{"formula": "hexagonal Pd₃InSn₂", "sg": "P6₃/mmc", "xc": "DFT (PBEsol)", "remark": "doubtful", "energy relative to the P6/mmm ordering with 60% unlike pairs [meV atom⁻¹]": 48.53}